Crystal	Space group	Method	Remark	Surface energy [J/m²]
trigonal LaGaTeO6 (20-21)	P312	DFT (r2SCAN)	may be polar	1.3
hexagonal zinc beryllium aluminum oxide Zn3BeAl8O16 (10-10)	P6_3mc	DFT (r2SCAN)	-	2.5